DFT results

RPBE on rescaled r²SCAN geometries run on tungsten carbide in P-6m2, one B atom captured by the W monovacancy, B uptake from B2H6 with H2 evolution, at a site bordered by 2 C, counting the cost of creating the vacancy by moving one W to its elemental phase (remark: not checked against measurements) finished: solution energy E_sol excluding zero-point energy = 5.28 eV, solution energy including r2SCAN zero-point energy = 4.97 eV
r²SCAN run on melt-quenched amorphous InGaZnO4 (quench rate 3 K/ps), O atom (bonded to 3 In; 3.23 Å from the defect) at interstitial H (charge +1; as a hydroxyl; nearest metals Ga at 2.4 Å, Zn at 2.5 Å, In at 2.6 Å, In at 3.1 Å and Zn at 3.1 Å) (remark: such values missed their lab check; a learned potential made the glass) finished: nuclear quadrupole coupling constant C_Q of ¹⁷O = 4.66 MHz, η (EFG) = 0.50
r²SCAN on HSE06 geometries run on monoclinic HfO2 in P21/c, Ba on Hf's site next to N on O's site, charge +2, spin 1/2, on the O site with 3 Hf at a mean 2.08 Å, about C1 symmetry, nucleus: O with 3 Hf at 2.10 to 2.16 Å, 2.65 Å from the atom with the most spin (remark: in a test radical the isotropic part was over 25% off the all-electron value) finished: isotropic ¹⁷O HFCC = -4.15 MHz, anisotropic ¹⁷O hyperfine coupling constant b (A∥ = a + 2b) = -3.13 MHz
LC-ωPBE-D3(BJ)/SMD//B3LYP-D4 with no outer waters run on aqueous conversion of [Sr(C4H4O6)(OH)(H2O)5]⁻ (distorted pentagonal bipyramidal, singlet, ligand bound by 1 carboxyl O, protonated at alcohol O ×2) to [Sr(C4H4O6)(OH)(H2O)3]⁻ (capped trigonal prismatic, singlet, ligand bound by 2 alcohol OH and 1 carboxyl O, protonated at coordinated alcohol O ×2), balanced by liquid water; ligand, in any protonation state: L-tartrate (remark: not checked against measurements) finished: change in standard Gibbs free energy at 25 °C = -7.0 kJ/mol
r²SCAN on HSE06 geometries run on monoclinic zirconia in P21/c, point defect Se_O, +1 charge state, spin-1/2, at the O site with 3 Zr neighbors at an average distance of 2.09 Å, near-C1 symmetry (remark: this charge is never the stable one) finished: total spin population on the O atoms = 0.44 electrons, total spin population on the Se atoms = 0.51 electrons, total spin population on the Zr atoms = 0.05 electrons
LDA run on Pca21 Sr:HfO2 (6.25% Sr on the cation sublattice, 3.12% compensating V_O on the O sublattice, dopants filling adjacent (001) cation planes in sequence), Hf30Sr2O62 simulation cell under stress-free conditions, homogeneous 180° switching through the Pbcm structure with oxygen crossing the metal-atom planes (remark: not checked against measurements) finished: ferroelectric switching barrier = 155.0 meV per formula unit, ΔE(reversed − initial), same dopant site occupancy = -0.1 meV per formula unit, ferroelectric polarization Ps along c, half of the total reversal 2P_s = 59.8 μC/cm²
LAK on r²SCAN geometries run on amorphous multicomponent oxide with In, Ga and Zn cations in a mole ratio of 1:3:6, O atom (bonded to 1 In, 1 Ga and 1 Zn; 3.83 Å from the defect) at an O vacancy holding one H (charge +1; as H on metal; the missing O was bonded to 1 In, 1 Ga and 2 Zn; nearest metals Zn at 1.9 Å, Zn at 2.0 Å, Ga at 2.4 Å, In at 2.4 Å and Zn at 2.9 Å) (remark: such values missed their lab check; a learned potential made the glass) finished: nuclear quadrupole coupling constant C_Q of ¹⁷O = 5.05 MHz
LAK on r²SCAN geometries run on amorphous multicomponent oxide with In, Ga and Zn cations in a mole ratio of 10:1:1, O atom (bonded to 3 In and 1 Ga; to 2 In and 1 Ga without the defect; 3.03 Å from the defect) at an O vacancy (charge +2; the missing O was bonded to 2 In and 1 Ga; nearest metals Ga at 1.3 Å, In at 2.4 Å, In at 2.5 Å, Zn at 2.9 Å and In at 3.3 Å) (remark: such values missed their lab check; a learned potential made the glass; includes a lasting rearrangement of the glass) finished: nuclear quadrupole coupling constant C_Q of ¹⁷O = 2.65 MHz